interstitial H near the interface of nitrided SiO2 on 4H-SiC(11-20), 3.8 Å into the amorphous SiO2 from interface 2, bonded to 1 N at charge +1, bonded to 1 Si at charge -1 by HSE06 hybrid DFT (remark: one site in one model; one charge is only metastable; its depth differs with its charge; this method missed its lab check; includes rebonding) => configuration coordinate displacement ΔQ for the +1/0 transition 4.2 amu^½ Å
the gas-phase protolysis SiH2Cl2 + (CH3)3CNH2 → SiH2ClNHC(CH3)3 + HCl by r²SCAN-D4//ωB97X-D3(BJ) (remark: the same calculation in ωB97M-V missed its lab check on activation energies; the saddle lies below the separated products) => ΔH‡(298 K) relative to separated reactants on the singlet surface 3.4 kJ mol⁻¹
quartz (SiO$_{2}$) (P3$_{2}$21), (Mg$_\text{Si}$ + H$_\text{i}$) complex, net spin 0 μB at charge +1 and 1 μB at charge 0, in a metastable form at charge 0 by HSE06 hybrid DFT (remark: it has rearranged away from the named sites; a lower electronic state was found; one vibration describes it poorly; from an extrapolated curve; such barriers missed their lab check, and real ones can be far lower) => classical electron capture barrier at charge +1 from the configuration coordinate diagram 0.12 eV
amorphous In-Ga-Zn oxide (In:Ga:Zn = 5:1:6), defect-free by HSE06 on r²SCAN geometries (remark: such values missed their lab check; a learned potential made the glass) => mean size of the quadrupole coupling C_Q of ⁶⁷Zn (highest of 4 quenched samples) 21.1 MHz, scatter (1σ) of the mean size of the quadrupole coupling C_Q of ⁶⁷Zn (over 4 quenched samples) 0.2 MHz, mean size of the quadrupole coupling C_Q of ⁷¹Ga (mean over 4 quenched samples) 18.3 MHz, mean size of the quadrupole coupling C_Q of ⁷¹Ga (lowest of 4 quenched samples) 16.5 MHz, mean size of the quadrupole coupling C_Q of ⁷¹Ga (highest of 4 quenched samples) 19.4 MHz, scatter (1σ) of the mean size of the quadrupole coupling C_Q of ⁷¹Ga (over 4 quenched samples) 1.3 MHz
single Mo atom on freestanding 1H-phase MoSe$_{2}$ monolayer with two Se vacancies on opposite faces at nearest sites, where it lands by r²SCAN+rVV10 => net atomic charge of Mo from Bader analysis 0.30 e, Hirshfeld magnetic moment of Mo 0.00 Bohr magnetons, net spin magnetization 0 Bohr magnetons, d(Mo-Mo)_min 2.39 Å, r$_{min}$(Mo–Se) 2.78 Å
(530) symmetrical tilt grain boundary with a Σ17 misorientation about [001] in face-centred cubic rhodium by RPBE (remark: not checked against measurements) => interfacial work of separation 3.10 J/m2
O interstitial in amorphous In-Zn-O (In:Zn = 1:3), charge -1, with O bonded to Zn at 1.92 Å, Zn at 1.97 Å, Zn at 2.13 Å by r2SCAN meta-GGA (remark: a learned potential made the glass; a lower form of another sort isn't counted) => q$_{Bader}$ of that O -1.07 e
bare monoclinic-phase ZrO$_{2}$ ($\bar{1}$11) substrate, O atom (bonded to C; one of 3 alike) of intact adsorbed Mo(CO)6, coverage 0.75 per nm² by r²SCAN+rVV10 => O-C bond distance 1.14 Å, perpendicular height above the outermost heavy atom of the adsorbate-free substrate 2.8 Å
amorphous 2:1:2 indium-gallium-zinc oxide, In atom (bonded to 5 O at 2.09 to 2.16 Å), defect-free, quenched sample 1 by LAK on r²SCAN geometries (remark: such values missed their lab check, which had only other elements; a learned potential made the glass; the sign means little, as η is near 1) => indium-115 quadrupolar coupling C_Q -158 MHz
amorphous SiBCN network in which 8% of the atoms are hydrogen (simulation cell Si$_{28}$B$_{24}$N$_{54}$C$_{8}$H$_{10}$), one Kr atom, at one cell's bottleneck, in a ring of 8 Si, 3 B and 11 N atoms, centred 1.94 Å from the nearest atom of the undisturbed glass, closest contact Kr to H 2.37 Å by r²SCAN+rVV10 (remark: not checked against measurements; the glass is a bond-switching model) => energy barrier for permeation from the gas phase to the highest saddle point on the most favourable path through the glass 2.20 eV, ZPE correction to the activation energy of permeation 0.02 eV
amorphous Si$_{3}$N$_{4}$ film surface (4.3 NH$_{2}$/nm² and 4.3 NH/nm²) against amorphous SiO$_{2}$ film surface (4.1 OH/nm²), initial uptake of HfCl4 after the inhibitor (dimethylamino)trimethylsilane (100 Pa; a full layer wherever it stays), precursor at 10 Pa by transition-state theory on ωB97M-V//r²SCAN+rVV10 (no better than guessing on published processes) (remark: r2SCAN+rVV10 missed its lab check on sticking probabilities; first steps on ideal surfaces, not a film's selectivity; one patch of a glass that a learned potential made; the slab has a lower form; this approach missed its lab check on selectivity; uptake on Si3N4 may be too high; uptake on SiO2 may be too high) => decadic logarithm of the uptake rate ratio r(Si$_{3}$N$_{4}$)/r(SiO$_{2}$) at 150 °C 11.2, decadic logarithm of the uptake rate ratio r(Si$_{3}$N$_{4}$)/r(SiO$_{2}$) at 250 °C 10.0
Mo(110), with half a layer of O in threefold hollows (2×1), one impact of a neutral 25 eV Ar atom, incident along the normal, on a line that passes 0.72 Å from O 1.1 Å above the top and 0.97 Å from Mo 0.1 Å below the top, slab at 0 K, depths below the host's highest atom, negative above it by r²SCAN molecular dynamics (remark: one trajectory, not a mean) => nearest-neighbor distance d$_{NN}$ of the projectile at 46.3 fs 2.16 Å, nearest-neighbor distance d$_{NN}$ of the projectile at 60.9 fs 2.95 Å, nearest-neighbor distance d$_{NN}$ of the projectile at 74.8 fs 3.26 Å, nearest-neighbor distance d$_{NN}$ of the projectile at 88.6 fs 3.70 Å, nearest-neighbor distance d$_{NN}$ of the projectile at 102.4 fs 3.82 Å
CHNH* → CH* + NH* on Co(0001) by RPBE//rev-vdW-DF2 (remark: the saddle has no imaginary mode on a rigid slab) => activation barrier relative to the adsorbed reactant 0.85 eV
Cu (Fm-3m), Re on Cu's site by r2SCAN meta-GGA => relaxation volume in a 216-site supercell 4.5 Å³, shortest defect–Cu distance 2.56 Å, Bader charge of the Re defect atom 0.00 e
reaction CH$_{3}$C(O)OOH + SiF$_{2}$(SiH$_{3}$)$_{2}$ → CH$_{3}$COOH + SiF$_{2}$(SiH$_{3}$)(OSiH$_{3}$) in aqueous solution, undissociated molecules at 1 mol/L in pure water, no explicit solvent by PBE0-D3(BJ)/SMD//B3LYP-D4 (remark: checked against only a few measurements) => free energy of reaction ΔG$_{r}$ (T = 25 °C) -524.6 kJ mol⁻¹
C (Fd$\bar{3}$m), Frank partial of vacancy type, Burgers vector 1/3⟨111⟩, line along ⟨110⟩, fault plane (111), core structure: 5/7 ring, with every atom fourfold, dipole array with cores 11 Å apart by dielectric-dependent r²SCAN hybrid on r²SCAN geometries (remark: the same calculation in HSE06 missed its lab check) => highest occupied level relative to the bulk VBM (bulk band gap 5.59 eV) 0.14 eV, lowest empty electronic level referenced to the bulk E$_{v}$ (E$_{g}$,bulk = 5.59 eV) 4.98 eV
W in place of one Si atom 5.1 Å below the Si-terminated C49-TiSi2(021) surface, axes a < c < b by RPBE on rescaled rev-vdW-DF2 geometries (remark: the same calculation in rev-vdW-DF2 missed its lab check on pure metals; the real surface would probably be partly covered by its own adatoms) => ΔE$_{sub}$ (W from W(s), Si to Si(s)) 2.48 eV
gaseous TaO2Br⁺, doublet, cation of: bromodioxotantalum by ωB97X-D3(BJ) => highest O Hirshfeld spin population 0.85, Hirshfeld spin population on the Br atom 0.01
HfBe$_{2}$ (P6/mmm) by RPBE (remark: not checked against measurements; the lattice has imaginary phonons at 295 K in one or more functionals) => ballistic conductance per unit area across the (0001) plane 0.920 ×10¹⁵ S/m², ballistic conductance per unit area across the (10$\bar{1}$0) plane 0.716 ×10¹⁵ S/m², ballistic conductance per unit area across the (11$\bar{2}$0) plane 0.727 ×10¹⁵ S/m², ballistic conductance per unit area across the (10$\bar{1}$1) plane 0.869 ×10¹⁵ S/m², ballistic conductance per area, mean over all planes 0.812 ×10¹⁵ S/m²
hydroxylated anatase TiO2(001), with 4.7 terminal OH per nm², surface Ti atom (bonded to 5 O, and to N of the adsorbate; 1.4 Å below the adsorbate-free surface's top heavy atom) beside reacted Hf(NMe2)4 (turned into C8H25HfN4 (with H from the slab, on O and Ti)), coverage 0.78 per nm² by r²SCAN on r²SCAN+rVV10 geometries (remark: the real surface's full reconstruction is left out; other products may be lower) => ground-state q$_{Bader}$(Ti) 2.29 e
gas-phase DI channel e⁻ + ZrH$_{2}$F → 2e⁻ + ZrHF⁺ + H by r²SCAN-D4//ωB97X-D3(BJ) (remark: not checked against measurements) => reaction threshold energy from thermochemistry at 0 K 10.18 eV
a single W adatom on Ru(0001) with Sn in a quarter of its top layer by r²SCAN+rVV10 (remark: this method missed its lab check on metal adatoms; the slab's magnetism may be an artefact; the added element's arrangement is assumed) => E$_{ads}$ (vs. isolated atom, negative = bound) -6.086 eV
gas-phase dissociative electron attachment e⁻ + ZnMe2(thf) → ZnMe(thf)⁻ (as loosely held pieces) + CH3, thf: tetrahydrofuran by B2GP-PLYP-D3(BJ)//ωB97X-D3(BJ) (remark: not checked against measurements) => reaction threshold energy from thermochemistry at 0 K 2.36 eV
pristine (001) facet of monoclinic-phase HfO$_{2}$, ordered monolayer of the carboxylic acid C19H38O2 (R-COOH → RCOO* + H*, R = octadecyl, H* on a surface anion), 3.79 molecules per nm², 1 per cell by optB88-vdW on rev-vdW-DF2 geometries (remark: not checked against measurements; includes a rearrangement of the surface) => per-molecule reaction energy ΔE$_{r}$ (from the uncoated surface and gaseous reactant, ΔE$_{r}$ < 0 favorable) -4.56 eV